- Sr3Al2In4 (C2/m): DFT-LDA DOS within ~0.2 eV of E_F 0.396 states/eV per atom
- alpha-Ti (P63/mmc), +1% biaxial strain in the (11-20) plane: r²SCAN DOS within ~0.2 eV of E_F 0.966 states/eV per atom, Fermi velocity averaged over the Fermi surface 2.905 10⁵ m/s, energy difference ΔE with respect to the unstrained lattice 1.493 meV per atom, average in-plane stress (σ_xx + σ_yy)/2 (tensile > 0) 1.994 GPa
- hexagonal NbO (P-6m2): GGA-PBEsol DOS within ~0.2 eV of E_F 0.522 states/eV per atom, Fermi velocity averaged over the Fermi surface 6.216 10⁵ m/s
- ZnSe (Fm-3m): rSCAN DOS within ~0.2 eV of E_F 0.264 states/eV per atom, Fermi velocity averaged over the Fermi surface 4.377 10⁵ m/s
- hexagonal Fe3GaGe2 (P6/mmm): GGA-PBEsol DOS within ~0.2 eV of E_F 0.528 states/eV per atom, spin polarisation of the electronic states near the Fermi level -57.31 %, largest local magnetic moment (spin contribution) 1.495 μ_B, magnetocrystalline anisotropy K per atom (K > 0 for an easy axis) 0.081 meV per atom, uniaxial magnetocrystalline anisotropy constant K_u (positive for easy axis) 0.929 MJ/m³, orbital contribution to the magnetic moment of the most magnetic element 0.053 μ_B
- tetragonal FeCo3Pt2Ni2 (P-4m2), pressurized to 4 GPa: TM DOS within ~0.2 eV of E_F 0.729 states/eV per atom, spin polarisation of the electronic states near the Fermi level -58.40 %, largest local magnetic moment (spin contribution) 2.894 μ_B
- monoclinic Mg2Ir2Ga3 (C2/m): TPSS DOS within ~0.2 eV of E_F 0.376 states/eV per atom
- monoclinic Co4NiPt3 (Cm): GGA-PBEsol DOS within ~0.2 eV of E_F 0.961 states/eV per atom, spin polarisation of the electronic states near the Fermi level -67.92 %, largest local magnetic moment (spin contribution) 1.849 μ_B